DFT results

[PBE+U] Mo2CoMgO8 (No. 12): net magnetization = 0.25 μ_B/atom
[HSE06 hybrid DFT] Mn2PF (No. 6): net magnetization = 0.00 μ_B/atom